- wurtzite GaN in P63mc, Mn on Ga's site next to Si on Ga's site, charge +1, spin 2, about Cs symmetry, nucleus: Ga with 4 N at 1.94 to 1.96 Å, 3.16 Å from the atom with the most spin, mean of 2 alike: PBEsol on HSE06 geometries CQ(⁶⁹Ga) 3.78 MHz, local spin population from Voronoi analysis 0.013 electrons